Crystal & Case & Functional & Remark & Result \\
\hline
one Cl2 molecule on free-standing nanoporous graphene (a C10 unit of two fused rings removed, 8 edge atoms each passivated by one H) & - & RPBE-D3(0) on r2SCAN+rVV10 geometries & r2SCAN+rVV10 missed its lab check on the few such cases measured; the molecule can also react with the sheet & physisorption energy (negative if bound) -0.450 eV \\
one Ne atom on free-standing graphene with a six-atom hole (one ring) & - & rev-vdW-DF2 on r2SCAN+rVV10 geometries & r2SCAN+rVV10 missed its lab check on the few such cases measured & physisorption energy (negative if bound) -0.038 eV \\
AlCl3/β-Si3N4(0001) (clean surface) & coverage 0.67 per nm², intact & rev-vdW-DF2//r2SCAN+rVV10 & not checked against measurements; the surface is metastable, as it has a lower form; at best metastable, as a reacted form is lower in r2SCAN+rVV10 & adsorption energy E_ads, with ½ E(Al2Cl6) as the adsorbate reference -3.20 eV \\
atomic sulfur on Cu(111) & 2.0 S atoms/nm², most stable site & BEEF-vdW on rescaled rev-vdW-DF2 geometries & the same calculation in rev-vdW-DF2 missed its lab check on pure metals & ΔE_ads for H2S(g) + * → S* + H2(g) (negative if exothermic) -1.07 eV \\